{"compound": "AgAu2CuSn2(1 1 0) surface", "space_group": "Cmme", "system": "slab thickness = 8.0 Å", "method": "DFT (r2SCAN)", "work function [eV]": 4.51}
{"compound": "TiAu4", "space_group": "I4/m", "system": "(100) surface, 6.5 Å film", "method": "DFT (LDA)", "work function [eV]": 5.43}
{"compound": "AlMg2Zn2", "system": "(100) slab, about 13 Å thick, orientation given in the ordered crystal's axes, with indium in place of the outermost magnesium", "method": "hybrid DFT (HSE06)", "work function [eV]": 4.24}
{"compound": "Ni2Si2Sr(1 0 1) surface", "space_group": "I4/mmm", "system": "slab thickness = 3.7 Å", "method": "hybrid DFT (HSE06)", "work function [eV]": 4.49}
{"compound": "Ca4AuSnN2", "space_group": "Amm2", "system": "(110) surface, 4.3 Å film", "method": "v2-sregTM", "work function [eV]": 3.25}
{"compound": "Al3CuRu2(0 0 1) surface", "space_group": "Pmma", "system": "slab thickness = 12.6 Å", "method": "hybrid DFT (HSE06)", "work function [eV]": 4.79}
{"compound": "CdI4V", "system": "neutral v_{Cd} in a sheet, cell size N_atoms = 36", "method": "DFT (PBEsol)", "work function [eV]": 4.96}
{"compound": "Au2Nb(0 0 1) surface", "space_group": "I4/mmm", "system": "slab thickness = 12.1 Å", "method": "r2SCAN+SOC", "work function [eV]": 4.43}
{"compound": "AuBaGa2(0 0 1) surface", "space_group": "Cmcm", "system": "slab thickness = 10.8 Å", "method": "WC", "work function [eV]": 2.74}
{"compound": "Ca2In6Mg(10-10) surface", "space_group": "P-3m1", "system": "slab thickness = 11.1 Å", "method": "HSE12s", "work function [eV]": 3.52}
{"compound": "C3Mo2Ta2(0 0 1) surface", "space_group": "C2/m", "system": "slab thickness = 10.4 Å", "method": "hybrid DFT (HSE06)", "work function [eV]": 3.88}
{"compound": "La3NiPt3(1 0 0) surface", "space_group": "Imm2", "system": "slab thickness = 4.0 Å", "method": "DFT (PBEsol)", "work function [eV]": 2.85}
{"compound": "GeV5(1 0 0) surface", "space_group": "Cmmm", "system": "slab thickness = 6.2 Å", "method": "DFT (PBEsol)", "work function [eV]": 4.91}
{"compound": "BaSr", "space_group": "P-3m1", "system": "(10-10) surface, 11.0 Å film", "method": "DFT (PBEsol)", "work function [eV]": 2.47}
{"compound": "IrPTe(0 0 1) surface", "space_group": "P21/c", "system": "slab thickness = 9.1 Å", "method": "optPBE-vdW", "work function [eV]": 4.85}
{"compound": "CuGe2LaNi(1 0 0) surface", "space_group": "P4/nmm", "system": "slab thickness = 6.3 Å", "method": "hybrid DFT (HSE06)", "work function [eV]": 3.86}